When Li2CrMnO4 (space group C2/c) is calculated with PBE+U, the a-axis length is 8.188 Å, the unit cell dimension b is 8.289 Å, the unit-cell edge length c is 5.965 Å and the ∠(a, c) of the conventional cell is 132.4 degrees.